We ran HSE06 on C18H14N4 (space group P-1) and found that its calculated least direct gap is 3.78 eV and its calculated band gap with spin-orbit coupling is 3.73 eV.
We ran r2SCAN on orthorhombic calcium silicon nitride and found that its r2SCAN gap without the coupling is 4.01 eV. In experiments on it, the optical gap is 4.16 eV (orthorhombic, approximate value, diffuse reflection spectrum).
We ran r2SCAN on La5Al3 (space group I4/mcm) and found that its mean Bader basin volume (La) is 28.1 Å³ and its mean Bader basin volume (Al) is 34.3 Å³.
We ran r2SCAN+rVV10 on alpha-PdCl2 (space group Pnnm) and found that its energy above hull is 36 meV/atom, its cohesive energy is 3.03 eV/atom and its density is 4.38 g/cm³. In experiments on it, the density is 4 g/cm³ (orthorhombic, 291 K). In experiments on PdCl2 (phase not stated), the cohesive energy is 2.83 eV per atom (heats of formation).